Relaxed structures from a DFT study of N on O's site next to Sc on Hf's site in HfO2 (Pca21)

They can include metastable forms and reference structures, such as a clean host or a free molecule. Learned potentials proposed many of the starting structures, and made any amorphous part.

A periodic cell (Hf47NO95Sc, charge +3, net moment 1 μB), relaxed in HSE06:
144
Lattice="-5.245 -10.0681 5.0615 -5.245 5.0341 -10.1229 5.245 -5.0341 -10.1229" pbc="T T T"
Hf -0.103 -1.042 -17.892
O -1.332 -4.819 -16.453
O -1.316 0.111 -16.515
O -2.708 -2.735 -15.743
Hf -2.421 -6.21 -15.172
Sc -2.609 -0.677 -15.176
Hf 0.269 -4.059 -15.111
N -1.591 -2.709 -15.018
O -3.865 -5.268 -13.903
O -1.221 -4.907 -13.853
O -1.221 0.2 -13.904
O -1.895 -2.294 -13.774
O -3.904 -0.103 -13.838
O -4.549 -7.935 -13.362
O -1.925 -7.232 -13.373
O -4.48 -2.865 -13.385
O 0.683 -2.846 -13.412
Hf -2.772 -8.902 -12.641
Hf -5.44 -6.271 -12.625
Hf -0.176 -6.273 -12.59
Hf -2.857 -3.998 -12.572
Hf 2.451 -3.838 -12.639
Hf -0.098 -1.116 -12.632
Hf -2.809 1.238 -12.592
O -4.039 -10.31 -11.401
O -1.408 -9.887 -11.368
O -4.04 -5.247 -11.38
O 1.199 -5.211 -11.382
O 3.825 -4.818 -11.402
O -4.035 -0.184 -11.355
O -1.41 0.166 -11.399
O -1.437 -4.901 -11.345
O -0.781 -2.232 -10.997
O -3.352 -2.857 -10.897
O 1.888 -2.84 -10.864
O -3.324 -7.921 -10.841
O -5.957 -7.232 -10.833
O -0.702 -7.235 -10.802
O -5.963 -2.185 -10.846
O -3.336 2.188 -10.813
Hf -2.448 -11.259 -10.114
Hf -5.052 -8.901 -10.123
Hf 0.188 -8.913 -10.093
Hf -2.455 -6.247 -10.067
Hf 2.781 -6.199 -10.127
Hf -5.095 -3.864 -10.108
Hf 0.142 -3.857 -10.125
Hf -2.471 -1.171 -10.121
Hf -5.082 1.192 -10.114
O -3.829 -10.251 -8.858
O -3.835 -5.222 -8.857
O 1.408 -5.218 -8.858
O -6.464 -4.843 -8.857
O 4.017 -4.793 -8.924
O -6.466 0.192 -8.865
O -1.228 0.192 -8.877
O -1.2 -9.88 -8.836
O -1.211 -4.849 -8.844
O -3.846 -0.167 -8.844
O -1.898 -2.19 -8.356
O -1.911 -12.225 -8.295
O -4.518 -7.89 -8.32
O 0.791 -7.889 -8.257
O -7.162 -7.182 -8.286
O -1.885 -7.215 -8.282
O 3.387 -7.172 -8.265
O -4.52 -2.864 -8.326
O 0.72 -2.836 -8.348
O -7.143 -2.163 -8.316
O -4.565 2.19 -8.281
Hf 2.541 -8.928 -7.681
Hf -0.151 -11.216 -7.565
Hf -2.78 -8.885 -7.58
Hf -5.403 -6.199 -7.594
Hf -0.155 -6.204 -7.592
Hf -2.78 -3.871 -7.583
Hf -8.036 -3.85 -7.606
Hf 2.433 -3.846 -7.611
Hf -5.394 -1.197 -7.599
Hf -0.177 -1.15 -7.613
Hf -2.804 1.189 -7.591
O -4.038 -10.248 -6.325
O 1.257 -10.045 -6.298
O -1.426 -9.878 -6.298
O -9.263 -5.187 -6.337
O -4.026 -5.234 -6.325
O 1.16 -5.149 -6.345
O -1.416 -4.872 -6.312
O -6.64 -4.817 -6.327
O -3.964 -0.262 -6.324
O -1.407 0.204 -6.336
O -0.696 -12.188 -5.765
O -3.299 -7.904 -5.772
O -5.95 -7.203 -5.791
O -0.567 -7.215 -5.758
O -3.31 -2.888 -5.771
O -8.589 -2.79 -5.82
O -5.932 -2.153 -5.765
O -0.7 -2.163 -5.814
O -3.499 2.201 -5.786
O 1.962 -2.935 -5.729
Hf 0.179 -13.878 -5.104
Hf -7.665 -6.19 -5.077
Hf -5.06 -3.869 -5.058
Hf -2.416 -1.204 -5.067
Hf -2.478 -11.249 -5.049
Hf -5.076 -8.867 -5.041
Hf 0.066 -8.941 -4.955
Hf -2.444 -6.211 -5.044
Hf 0.11 -3.82 -5.022
O -3.848 -10.247 -3.8
O -1.238 -9.907 -3.768
O -9.08 -5.201 -3.839
O -3.832 -5.242 -3.794
O -6.459 -4.851 -3.791
O -1.233 -4.856 -3.779
O -3.837 -0.223 -3.778
O -1.232 0.193 -3.803
O -7.174 -7.199 -3.258
O -1.877 -7.249 -3.268
O -1.905 -2.186 -3.255
O -1.93 -12.239 -3.247
O -4.543 -7.895 -3.245
O -4.541 -2.886 -3.231
O 0.701 -2.805 -3.24
Hf -2.808 -8.9 -2.505
Hf -5.424 -6.21 -2.519
Hf -0.17 -6.212 -2.51
Hf -2.792 -3.869 -2.523
Hf -0.177 -1.141 -2.518
O -4.032 -10.282 -1.263
O -1.414 -9.899 -1.255
O -4.036 -5.231 -1.252
O -1.405 -4.85 -1.259
O -3.351 -7.9 -0.725
O -6.01 -7.236 -0.731
O -3.318 -2.868 -0.698
O -0.699 -2.133 -0.69
Hf -2.466 -11.25 0.02
Hf -5.085 -8.903 0.006
Hf -2.454 -6.23 -0.012
O -3.843 -10.235 1.26
O -3.822 -5.241 1.275
O -4.548 -7.876 1.813

A periodic cell (Hf47NO95Sc, charge +2), relaxed in HSE06:
144
Lattice="-5.245 -10.0681 5.0615 -5.245 5.0341 -10.1229 5.245 -5.0341 -10.1229" pbc="T T T"
Hf -0.117 -1.038 -17.873
O -1.339 -4.845 -16.454
O -1.325 0.151 -16.523
O -2.785 -2.829 -15.714
Hf -2.422 -6.213 -15.174
Sc -2.571 -0.802 -15.195
Hf 0.22 -4.019 -15.105
N -1.522 -2.584 -15.064
O -3.848 -5.266 -13.901
O -1.215 -4.932 -13.859
O -3.9 -0.124 -13.857
O -1.223 0.209 -13.908
O -1.871 -2.328 -13.69
O -4.549 -7.929 -13.366
O -1.92 -7.244 -13.372
O -4.504 -2.875 -13.357
O 0.696 -2.848 -13.397
Hf -0.131 -1.129 -12.655
Hf -2.778 -8.902 -12.64
Hf -5.43 -6.255 -12.628
Hf -0.171 -6.27 -12.595
Hf -2.826 -3.965 -12.608
Hf 2.45 -3.841 -12.644
Hf -2.809 1.214 -12.621
O -4.045 -10.305 -11.398
O -1.411 -9.888 -11.371
O -4.037 -5.245 -11.378
O 1.205 -5.214 -11.381
O -1.429 -4.893 -11.353
O 3.828 -4.823 -11.405
O -4.035 -0.184 -11.359
O -1.416 0.168 -11.4
O -0.767 -2.217 -10.97
O -3.337 -2.856 -10.893
O 1.9 -2.846 -10.857
O -3.326 -7.92 -10.841
O -5.955 -7.218 -10.831
O -0.702 -7.231 -10.8
O -5.957 -2.176 -10.839
O -3.336 2.183 -10.824
Hf -2.455 -11.257 -10.115
Hf -5.07 -8.902 -10.124
Hf 0.19 -8.909 -10.089
Hf -2.457 -6.238 -10.078
Hf 2.782 -6.195 -10.127
Hf -5.082 -3.86 -10.12
Hf 0.148 -3.853 -10.127
Hf -2.468 -1.171 -10.119
Hf -5.08 1.192 -10.113
O -3.837 -10.254 -8.862
O -3.834 -5.221 -8.855
O 1.409 -5.216 -8.86
O -6.459 -4.838 -8.861
O 4.019 -4.796 -8.927
O -6.467 0.202 -8.855
O -1.222 0.189 -8.873
O -1.206 -9.879 -8.842
O -1.211 -4.844 -8.847
O -3.845 -0.163 -8.845
O -1.911 -12.228 -8.304
O -4.523 -7.889 -8.318
O -7.166 -7.184 -8.293
O -1.891 -7.212 -8.282
O -4.519 -2.862 -8.329
O 0.714 -2.834 -8.349
O -7.147 -2.161 -8.314
O -1.904 -2.184 -8.344
O -4.569 2.195 -8.281
O 0.78 -7.891 -8.246
O 3.38 -7.164 -8.25
Hf -0.152 -11.214 -7.571
Hf -2.785 -8.888 -7.582
Hf 2.536 -8.912 -7.636
Hf -5.408 -6.202 -7.598
Hf -0.153 -6.198 -7.589
Hf -8.033 -3.851 -7.605
Hf -2.782 -3.869 -7.583
Hf 2.436 -3.842 -7.601
Hf -5.395 -1.192 -7.596
Hf -0.177 -1.155 -7.604
Hf -2.814 1.191 -7.581
O 1.167 -5.146 -6.353
O -4.043 -10.253 -6.333
O 1.244 -10.106 -6.306
O -1.419 -9.874 -6.306
O -9.266 -5.195 -6.338
O -4.029 -5.234 -6.326
O -1.417 -4.873 -6.315
O -6.645 -4.828 -6.33
O -3.983 -0.248 -6.32
O -1.415 0.205 -6.332
O -0.698 -12.198 -5.774
O -3.299 -7.905 -5.771
O -5.949 -7.207 -5.79
O -3.316 -2.886 -5.772
O 1.941 -2.893 -5.755
O -8.582 -2.809 -5.812
O -5.936 -2.171 -5.774
O -0.708 -2.165 -5.806
O -3.495 2.208 -5.787
O -0.569 -7.21 -5.749
Hf 0.179 -13.882 -5.105
Hf -2.471 -11.243 -5.055
Hf -7.671 -6.202 -5.078
Hf -5.064 -3.874 -5.059
Hf -2.432 -1.196 -5.065
Hf -5.077 -8.879 -5.048
Hf 0.116 -8.93 -4.965
Hf -2.443 -6.213 -5.045
Hf 0.13 -3.834 -5.033
O -3.838 -10.243 -3.801
O -1.217 -9.894 -3.783
O -9.085 -5.206 -3.834
O -3.832 -5.243 -3.795
O -6.46 -4.858 -3.794
O -1.235 -4.846 -3.783
O -3.844 -0.213 -3.779
O -1.229 0.192 -3.804
O -7.177 -7.202 -3.256
O -1.888 -7.231 -3.26
O -1.926 -12.23 -3.248
O -4.545 -7.895 -3.249
O -4.54 -2.888 -3.235
O 0.701 -2.814 -3.246
O -1.915 -2.176 -3.246
Hf -2.804 -8.892 -2.512
Hf -5.424 -6.211 -2.521
Hf -0.164 -6.205 -2.518
Hf -2.791 -3.868 -2.524
Hf -0.177 -1.148 -2.521
O -4.037 -10.265 -1.265
O -1.414 -9.889 -1.263
O -4.037 -5.226 -1.253
O -1.404 -4.844 -1.257
O -3.348 -7.89 -0.726
O -6.007 -7.233 -0.732
O -3.32 -2.864 -0.697
O -0.701 -2.136 -0.689
Hf -2.463 -11.242 0.014
Hf -5.084 -8.897 0.006
Hf -2.451 -6.22 -0.004
O -3.842 -10.235 1.259
O -3.821 -5.23 1.279
O -4.545 -7.877 1.812

A periodic cell (Hf47NO95Sc, charge +1, net moment 1 μB), relaxed in HSE06:
144
Lattice="-5.245 -10.0681 5.0615 -5.245 5.0341 -10.1229 5.245 -5.0341 -10.1229" pbc="T T T"
Hf -0.178 -1.183 -17.714
O -1.424 -4.799 -16.453
O -1.372 0.23 -16.446
O -0.83 -2.202 -15.92
Hf -2.455 -6.202 -15.187
Hf 0.155 -3.862 -15.182
Hf -2.398 -1.053 -15.152
O -3.819 -5.3 -13.857
O -1.228 -4.844 -13.924
O -3.851 -0.192 -13.919
O -1.218 0.21 -13.922
O -1.901 -7.233 -13.387
O 0.699 -2.853 -13.383
O -1.921 -2.161 -13.404
O -4.55 -7.932 -13.335
O -4.535 -2.909 -13.285
Hf -2.792 -8.901 -12.651
Hf -0.181 -6.202 -12.653
Hf 2.452 -3.862 -12.662
Hf -5.412 -6.246 -12.59
Hf -2.805 -3.846 -12.63
Hf -0.164 -1.166 -12.643
Hf -2.804 1.19 -12.628
O -4.034 -10.274 -11.375
O -1.417 -9.888 -11.379
O 1.22 -5.219 -11.404
O -1.403 -4.847 -11.387
O 3.842 -4.84 -11.391
O -4.031 -0.191 -11.389
O -1.409 0.197 -11.393
O -4.023 -5.228 -11.343
O 1.915 -2.851 -10.867
O -0.708 -2.156 -10.858
O -3.312 -7.893 -10.834
O -5.944 -7.198 -10.792
O -0.702 -7.193 -10.838
O -3.314 -2.865 -10.807
O -5.952 -2.178 -10.838
O -3.329 2.17 -10.836
Hf 0.173 -3.834 -10.156
Hf -2.456 -11.25 -10.106
Hf -5.032 -8.878 -10.11
Hf 0.162 -8.899 -10.145
Hf -2.444 -6.197 -10.103
Hf 2.806 -6.217 -10.135
Hf -5.069 -3.861 -10.1
Hf -2.455 -1.167 -10.114
Hf -5.077 1.172 -10.127
O 1.421 -5.195 -8.898
O 4.031 -4.869 -8.858
O -1.226 -4.783 -8.873
O -3.849 -0.188 -8.859
O -6.482 0.193 -8.868
O -1.208 0.199 -8.865
O -3.834 -10.255 -8.848
O -1.201 -9.879 -8.849
O -3.822 -5.226 -8.819
O -6.453 -4.839 -8.833
O 0.768 -7.881 -8.412
O -1.908 -12.243 -8.31
O -4.508 -7.887 -8.296
O -7.163 -7.196 -8.277
O -1.839 -7.207 -8.288
O 3.322 -7.217 -8.316
O -4.524 -2.868 -8.282
O 0.715 -2.851 -8.336
O -7.16 -2.167 -8.314
O -1.927 -2.16 -8.301
O -4.551 2.164 -8.312
Hf 2.451 -8.954 -7.674
Hf -0.072 -6.151 -7.732
Hf -0.165 -11.233 -7.559
Hf -2.755 -8.894 -7.586
Hf -5.412 -6.205 -7.579
Hf -8.04 -3.851 -7.576
Hf -2.778 -3.867 -7.563
Hf 2.461 -3.839 -7.591
Hf -5.415 -1.176 -7.598
Hf -0.177 -1.178 -7.594
Hf -2.804 1.171 -7.584
O 1.245 -5.151 -6.361
O 1.278 -10.255 -6.336
O -4.033 -10.228 -6.322
O -1.421 -9.908 -6.309
O -9.276 -5.225 -6.319
O -4.061 -5.201 -6.296
O -1.389 -5.07 -6.318
O -6.661 -4.838 -6.31
O -4.04 -0.196 -6.327
O -1.417 0.174 -6.325
N 0.221 -7.397 -5.953
O -0.688 -12.231 -5.753
O -3.205 -7.873 -5.78
O 1.564 -7.689 -5.828
O -5.921 -7.2 -5.767
O -8.569 -2.872 -5.761
O -3.311 -2.895 -5.751
O 1.922 -2.845 -5.767
O -0.734 -2.229 -5.82
O -5.948 -2.144 -5.792
O -3.368 2.183 -5.789
Hf -5.064 -8.892 -5.054
Hf -7.695 -6.206 -5.053
Hf 0.174 -3.861 -5.054
Hf -2.461 -1.177 -5.058
Hf 0.172 -13.932 -5.045
Hf -2.458 -11.249 -5.047
Hf -2.58 -6.141 -4.974
Hf -5.112 -3.827 -5.046
Sc 0.141 -9.167 -4.873
O -3.848 -10.254 -3.792
O -9.081 -5.238 -3.791
O -3.87 -5.195 -3.773
O -6.464 -4.857 -3.785
O -1.232 -4.851 -3.804
O -3.846 -0.181 -3.81
O -1.216 0.183 -3.803
O -1.267 -9.959 -3.714
O -4.501 -7.865 -3.281
O -1.871 -7.243 -3.331
O 0.702 -2.86 -3.259
O -1.911 -2.161 -3.253
O -1.903 -12.264 -3.242
O -7.164 -7.219 -3.25
O -4.537 -2.85 -3.247
Hf -2.786 -8.916 -2.525
Hf -5.438 -6.223 -2.512
Hf -0.16 -6.241 -2.527
Hf -2.785 -3.832 -2.513
Hf -0.165 -1.163 -2.527
O -4.041 -10.258 -1.261
O -4.034 -5.229 -1.275
O -1.408 -4.86 -1.273
O -1.411 -9.879 -1.227
O -3.336 -7.896 -0.739
O -5.969 -7.224 -0.728
O -3.319 -2.866 -0.74
O -0.706 -2.179 -0.732
Hf -2.455 -11.235 0.03
Hf -5.076 -8.893 0.012
Hf -2.455 -6.226 -0.018
O -3.843 -5.237 1.241
O -3.839 -10.248 1.275
O -4.538 -7.89 1.817

A periodic cell (Hf47NO95Sc, charge +3, net moment 1 μB), relaxed in DD-r2SCAN (21.2% exact exchange):
144
Lattice="-5.2256 -10.0338 5.043 -5.2256 5.0169 -10.086 5.2256 -5.0169 -10.086" pbc="T T T"
Hf -0.103 -1.04 -17.826
O -1.305 0.114 -16.453
O -1.322 -4.795 -16.395
O -2.723 -2.738 -15.673
Hf -2.415 -6.187 -15.119
Hf 0.267 -4.046 -15.061
Sc -2.603 -0.676 -15.125
N -1.598 -2.701 -14.959
O -3.853 -5.251 -13.854
O -1.224 0.205 -13.854
O -1.222 -4.884 -13.806
O -3.897 -0.108 -13.79
O -1.893 -2.282 -13.714
O 0.674 -2.841 -13.358
O -4.537 -7.912 -13.304
O -1.924 -7.198 -13.313
O -4.468 -2.86 -13.323
Hf -2.762 -8.873 -12.597
Hf -5.417 -6.244 -12.582
Hf 2.443 -3.826 -12.595
Hf -0.099 -1.111 -12.589
Hf -0.174 -6.248 -12.546
Hf -2.841 -3.982 -12.528
Hf -2.798 1.232 -12.548
O -4.018 -10.28 -11.362
O 3.819 -4.794 -11.361
O -1.397 0.172 -11.358
O -1.395 -9.846 -11.33
O -4.016 -5.236 -11.34
O 1.203 -5.197 -11.343
O -1.423 -4.879 -11.306
O -4.012 -0.188 -11.316
O -0.774 -2.218 -10.95
O -3.305 -7.902 -10.791
O -5.929 -7.199 -10.785
O -0.693 -7.201 -10.752
O -3.332 -2.853 -10.846
O 1.887 -2.835 -10.815
O -5.934 -2.169 -10.794
O -3.316 2.173 -10.763
Hf -2.439 -11.216 -10.078
Hf -5.035 -8.871 -10.088
Hf 0.186 -8.884 -10.059
Hf 2.77 -6.174 -10.091
Hf -5.075 -3.853 -10.074
Hf 0.142 -3.845 -10.089
Hf -2.462 -1.164 -10.083
Hf -5.064 1.187 -10.079
Hf -2.447 -6.222 -10.033
O 3.995 -4.771 -8.89
O -3.821 -10.221 -8.829
O -1.203 -9.84 -8.807
O -3.827 -5.208 -8.826
O 1.396 -5.204 -8.829
O -6.447 -4.821 -8.828
O -1.213 -4.826 -8.814
O -3.838 -0.17 -8.814
O -6.448 0.196 -8.835
O -1.23 0.198 -8.845
O -1.91 -12.174 -8.254
O -4.509 -7.87 -8.28
O -4.509 -2.86 -8.284
O 0.713 -2.832 -8.308
O -1.896 -2.174 -8.314
O -7.123 -2.147 -8.273
O 0.778 -7.868 -8.216
O -1.887 -7.182 -8.241
O -7.142 -7.15 -8.245
O 3.366 -7.141 -8.221
O -4.555 2.175 -8.241
Hf 2.529 -8.896 -7.652
Hf -2.769 -8.856 -7.554
Hf -5.383 -6.175 -7.568
Hf -0.156 -6.18 -7.566
Hf -2.769 -3.858 -7.557
Hf -8.006 -3.839 -7.58
Hf 2.426 -3.833 -7.585
Hf -5.373 -1.19 -7.573
Hf -0.175 -1.143 -7.585
Hf -2.792 1.184 -7.566
Hf -0.15 -11.175 -7.539
O -4.016 -10.219 -6.305
O 1.26 -10.023 -6.276
O -1.411 -9.836 -6.278
O -9.221 -5.176 -6.316
O -4.004 -5.22 -6.304
O 1.158 -5.132 -6.328
O -6.608 -4.794 -6.307
O -1.406 -4.848 -6.291
O -3.943 -0.263 -6.304
O -1.395 0.211 -6.314
O -5.921 -7.17 -5.76
O -8.551 -2.79 -5.788
O -0.689 -2.146 -5.782
O -3.479 2.19 -5.757
O -0.686 -12.138 -5.732
O -3.281 -7.884 -5.741
O -0.561 -7.18 -5.725
O -3.292 -2.883 -5.739
O 1.963 -2.934 -5.695
O -5.903 -2.136 -5.733
Hf 0.178 -13.833 -5.086
Hf -7.638 -6.165 -5.061
Hf -2.468 -11.206 -5.033
Hf -5.058 -8.838 -5.025
Hf -2.436 -6.188 -5.028
Hf -5.042 -3.856 -5.041
Hf 0.107 -3.809 -5.006
Hf -2.408 -1.197 -5.048
Hf 0.074 -8.907 -4.941
O -3.838 -10.215 -3.789
O -1.235 -9.864 -3.759
O -9.052 -5.186 -3.829
O -3.825 -5.229 -3.782
O -6.442 -4.828 -3.781
O -1.236 -4.832 -3.767
O -3.83 -0.228 -3.767
O -1.235 0.2 -3.79
O -1.929 -12.187 -3.224
O -4.532 -7.875 -3.223
O -7.154 -7.165 -3.236
O -1.877 -7.214 -3.245
O -4.53 -2.883 -3.209
O 0.692 -2.804 -3.216
O -1.904 -2.169 -3.231
Hf -2.796 -8.87 -2.498
Hf -5.402 -6.186 -2.513
Hf -0.17 -6.188 -2.502
Hf -2.781 -3.857 -2.514
Hf -0.175 -1.134 -2.509
O -4.009 -10.252 -1.26
O -1.399 -9.858 -1.254
O -1.392 -4.826 -1.256
O -4.013 -5.218 -1.25
O -3.33 -7.88 -0.711
O -5.979 -7.203 -0.718
O -3.299 -2.865 -0.683
O -0.689 -2.115 -0.673
Hf -2.456 -11.21 0.018
Hf -5.066 -8.873 0.005
Hf -2.445 -6.205 -0.012
O -3.837 -10.207 1.253
O -3.815 -5.226 1.269
O -4.537 -7.856 1.817

A periodic cell (Hf47NO95Sc, charge +2), relaxed in DD-r2SCAN (21.2% exact exchange):
144
Lattice="-5.2256 -10.0338 5.043 -5.2256 5.0169 -10.086 5.2256 -5.0169 -10.086" pbc="T T T"
Hf -0.119 -1.038 -17.805
O -1.316 0.155 -16.46
O -1.329 -4.822 -16.395
O -2.79 -2.831 -15.647
Hf -2.416 -6.19 -15.12
Hf 0.217 -4.008 -15.053
Sc -2.567 -0.799 -15.142
N -1.52 -2.576 -15.007
O -3.838 -5.251 -13.851
O -1.227 0.214 -13.858
O -1.216 -4.911 -13.809
O -3.894 -0.128 -13.808
O -1.865 -2.313 -13.631
O -4.539 -7.908 -13.306
O -1.919 -7.212 -13.311
O -4.491 -2.87 -13.298
O 0.687 -2.845 -13.34
Hf -2.768 -8.874 -12.595
Hf -5.408 -6.229 -12.584
Hf -0.17 -6.246 -12.55
Hf -2.812 -3.952 -12.562
Hf 2.442 -3.83 -12.598
Hf -0.132 -1.124 -12.61
Hf -2.798 1.208 -12.575
O -4.025 -10.276 -11.357
O 3.822 -4.8 -11.363
O -1.404 0.173 -11.358
O -1.398 -9.848 -11.331
O -4.013 -5.234 -11.337
O 1.208 -5.201 -11.342
O -1.416 -4.871 -11.313
O -4.012 -0.189 -11.319
O -0.76 -2.204 -10.92
O -3.307 -7.901 -10.789
O -5.927 -7.186 -10.782
O -3.318 -2.853 -10.843
O 1.898 -2.843 -10.806
O -5.929 -2.161 -10.787
O -3.317 2.168 -10.772
O -0.693 -7.198 -10.748
Hf -2.446 -11.216 -10.078
Hf -5.053 -8.873 -10.088
Hf 0.187 -8.882 -10.054
Hf 2.77 -6.171 -10.091
Hf -5.063 -3.849 -10.084
Hf 0.147 -3.842 -10.09
Hf -2.459 -1.165 -10.081
Hf -5.062 1.186 -10.077
Hf -2.45 -6.215 -10.043
O 3.996 -4.775 -8.892
O -3.83 -10.224 -8.831
O -1.209 -9.84 -8.811
O -3.827 -5.208 -8.824
O 1.396 -5.203 -8.83
O -6.443 -4.816 -8.831
O -1.214 -4.822 -8.816
O -3.837 -0.168 -8.814
O -6.449 0.206 -8.825
O -1.224 0.195 -8.84
O -1.911 -12.179 -8.262
O -4.514 -7.87 -8.276
O -7.147 -7.152 -8.252
O -4.508 -2.859 -8.287
O 0.705 -2.83 -8.308
O -1.903 -2.169 -8.301
O -7.127 -2.147 -8.272
O 0.767 -7.872 -8.204
O -1.893 -7.179 -8.24
O 3.358 -7.134 -8.207
O -4.56 2.18 -8.238
Hf -2.775 -8.86 -7.555
Hf 2.523 -8.882 -7.607
Hf -5.388 -6.179 -7.57
Hf -0.154 -6.175 -7.563
Hf -2.772 -3.857 -7.556
Hf -8.003 -3.84 -7.578
Hf 2.428 -3.83 -7.575
Hf -5.375 -1.185 -7.569
Hf -0.176 -1.148 -7.576
Hf -2.803 1.185 -7.555
Hf -0.152 -11.175 -7.543
O -4.021 -10.224 -6.311
O 1.246 -10.082 -6.283
O -1.405 -9.833 -6.285
O -9.224 -5.184 -6.316
O -4.007 -5.221 -6.304
O 1.165 -5.13 -6.334
O -6.613 -4.806 -6.308
O -1.407 -4.849 -6.292
O -3.963 -0.25 -6.299
O -1.404 0.211 -6.309
O -5.921 -7.175 -5.757
O -8.544 -2.81 -5.779
O -0.698 -2.149 -5.773
O -3.475 2.195 -5.755
O -0.688 -12.149 -5.74
O -3.282 -7.886 -5.739
O -0.565 -7.176 -5.716
O -3.298 -2.882 -5.739
O 1.941 -2.892 -5.721
O -5.908 -2.155 -5.742
Hf 0.177 -13.839 -5.086
Hf -7.645 -6.178 -5.06
Hf -2.461 -11.201 -5.037
Hf -5.059 -8.85 -5.032
Hf 0.121 -8.897 -4.951
Hf -2.435 -6.19 -5.028
Hf -5.047 -3.862 -5.04
Hf 0.128 -3.822 -5.015
Hf -2.424 -1.189 -5.046
O -3.83 -10.213 -3.789
O -1.216 -9.852 -3.772
O -9.058 -5.193 -3.822
O -3.826 -5.23 -3.782
O -6.443 -4.835 -3.782
O -1.238 -4.824 -3.77
O -3.838 -0.219 -3.766
O -1.233 0.198 -3.79
O -1.926 -12.18 -3.225
O -4.534 -7.875 -3.225
O -7.157 -7.169 -3.232
O -1.888 -7.198 -3.236
O -4.53 -2.886 -3.212
O 0.691 -2.813 -3.22
O -1.914 -2.161 -3.221
Hf -2.792 -8.863 -2.504
Hf -5.403 -6.188 -2.513
Hf -0.164 -6.183 -2.509
Hf -2.781 -3.857 -2.515
Hf -0.175 -1.142 -2.512
O -4.014 -10.236 -1.262
O -1.4 -9.849 -1.26
O -1.391 -4.821 -1.254
O -4.015 -5.214 -1.25
O -3.329 -7.872 -0.711
O -5.977 -7.201 -0.718
O -3.302 -2.862 -0.682
O -0.691 -2.12 -0.673
Hf -2.454 -11.202 0.013
Hf -5.066 -8.869 0.005
Hf -2.443 -6.197 -0.004
O -3.836 -10.207 1.253
O -3.815 -5.217 1.273
O -4.535 -7.858 1.818
